First-principles data

CrTiHfN$_{3}$ (Imm2), (010) facet, d$_{slab}$ = 6.5 Å
functional: DFT-r2SCAN
work function Φ: 2.93 eV

FePtNi$_{6}$ (P4/mmm), neutral Fe monovacancy ($\mathrm{V_{Fe}}$), 32-atom supercell, elemental reference states
functional: DFT-PBEsol
E$_{form}$: 2.06 eV

Nb2WMo2 (C2/m), (100) surface, 13.0 Å film
functional: DFT-PBEsol
density of electronic states g(E) within roughly 0.2 eV on either side of the Fermi level: 0.662 states/eV per atom

CdCuSe$_{2}$ (R3m), (11-20) facet, d$_{slab}$ = 8.0 Å
functional: MACE-MPA-0 (machine-learned potential)
γ$_{surf}$: 0.24 J m-2

WRuO$_{4}$ (Cmmm)
functional: PET-OMAD-S (machine-learned potential)
remark: without LO-TO splitting
highest Γ-point phonon frequency: 755 cm^-1

CaCdCl$_{4}$ (C2/m)
functional: PBE+D3(BJ)
m$_{e}$*: 0.49 m_0

PbSiC$_{2}$ (R3m), (11-20) facet, d$_{slab}$ = 6.8 Å
functional: DFT-PBE
electron affinity χ: 3.62 eV

MnFe$_{2}$Co (Imm2)
functional: DFT-r2SCAN
density of electronic states g(E) within roughly 0.2 eV on either side of the Fermi level: 0.700 states/eV per atom
⟨v$_{F}$⟩: 3.350 10⁵ m/s
spin polarization ratio near the Fermi energy: -40.33 %
largest local magnetic moment (spin contribution): 3.102 μ_B

BaAgO2, (001) film, about 9 Å thick (on the ordered crystal's own axes), with K for the outermost Ba
functional: HSEsol
theoretical band gap E$_{g}$: 0.00 eV

YSc$_{2}$Al$_{2}$N$_{5}$ (C2/m), neutral Al monovacancy ($\mathrm{V_{Al}}$), 30-atom supercell, elemental reference states
functional: PET-OMat-S (machine-learned potential)
E$_{form}$: 7.02 eV

TiNbN$_{2}$ (I4$_{1}$/amd)
functional: DFT-PBEsol
density of electronic states g(E) within roughly 0.4 eV on either side of the Fermi level: 0.452 states/eV per atom

Cu$_{2}$Al$_{3}$ (P-3m1), substitutional Pt impurity at the Cu site ($\mathrm{Pt_{Cu}}$), 1-in-12 replacement
functional: DFT-PBEsol
density of electronic states g(E) within roughly 0.4 eV on either side of the Fermi level: 0.262 states/eV per atom

CuZnO2 (P3m1), neutral O vacancy (next to 3 Cu and 1 Zn), 36-atom cell, from the pure elements
functional: MACE-MPA-0 (machine-learned potential)
E$_{form}$: 1.59 eV

ZrSnS$_{2}$Se$_{2}$ (Pm), neutral S monovacancy ($\mathrm{V_{S}}$) (next to 1 Sn and 2 Zr), simulation box of 24 atoms
functional: PBE+D3(BJ)
average outward displacement of the defect's nearest neighbors: 0.371 angstrom
maximum host-atom displacement: 0.488 angstrom

Cd$_{3}$SeS$_{2}$ (Imm2)
functional: DFT-PBEsol
hole effective mass m$_{h}$* harmonically averaged over directions: 0.224 m_0
frequency of the highest optical mode at Γ in the computed cell: 285.0 cm^-1
energy of mixing ΔE$_{mix}$ (reference states: CdSe and CdS, both in space group F-43m): 3.179 meV per atom

PbGeSi4 (P3m1)
functional: DFT (LDA)
density of electronic states g(E) within roughly 0.4 eV on either side of the Fermi level: 0.130 states/eV per atom